Computed values

monoclinic ordered Mg$_{0.25}$Zn$_{0.75}$O (space group Pm, #6) was studied in PET-OMat-S+D3(BJ) (machine-learned potential), where its V/N equals 12 Å³ per atom.

Within rev-vdW-DF2, orthorhombic MnTiO$_{2}$Br$_{2}$ (space group Pmm2, #25) is found to have a V/N of 19 Å³ per atom.

Within PBE, tetragonal Sr$_{2}$NiCoO$_{6}$ (strontium nickel cobalt oxide) (space group P4/mmm, #123) is found to have a V/N of 11 Å³ per atom.

Within LDA, trigonal Sr$_{2}$H$_{3}$I (space group P-3m1, #164) (+1% uniaxial strain along [1-100]) is found to have a V/N of 18 Å³ per atom.